CrF3 (chromium(III) fluoride) (No. 167) by LDA → spin magnetic moment μ_S on the chromium atom 2.22 μB; vs observed: ordered moment = 3 μB (rhombohedral VF3 type, for Cr, neutron diffraction)